DFT results

Q: What does r2SCAN+rVV10 give for a cluster of 4 Al atoms on adsorbate-free Si(100) in the p(2×2) buckled-dimer reconstruction (putative global minimum, unreacted with the surface) (remark: this method missed its lab check)?
A: The E$_{b}$/n relative to isolated adatoms (positive = attractive) is 0.53 eV, the energy required to detach a single atom from the cluster onto the bare surface as an isolated adatom is 0.25 eV, the E/atom above the bulk metal is -0.07 eV and the energy to split into supported clusters of 2 and 2 atoms is -0.47 eV.

Q: What does rev-vdW-DF2 give for a 6-atom zinc cluster on the bare (0001) face of β-Si$_{3}$N$_{4}$ (putative global minimum, unreacted with the surface) (remark: the same calculation in r2SCAN+rVV10 missed its lab check; the intact adatom is only metastable; the surface is metastable, as it has a lower form; the flat form isn't level)?
A: The E$_{b}$/n relative to isolated adatoms (positive = attractive) is 0.11 eV and the energy required to detach a single atom from the cluster onto the bare surface as an isolated adatom is -0.07 eV.